formula; symmetry; case; theory; remark; maximum zone-center phonon frequency (no LO-TO splitting) [cm^-1]
ordered Si₀.₅Ge₀.₂₅Sn₀.₂₅; P-4m2, tetragonal; -2% uniaxial strain along [001]; r2SCAN; without LO-TO splitting; 385
β-N₂SZr₂; -; +1.5% shear strain between [1-100] and [11-20]; r2SCAN; without LO-TO splitting; 647
L12 Ni₃Si; -; on the lattice of Ni3Ge; r2SCAN; without LO-TO splitting; 297
Cu₂InO₄Sc; P-3m1, trigonal; -; PBE; without LO-TO splitting; 699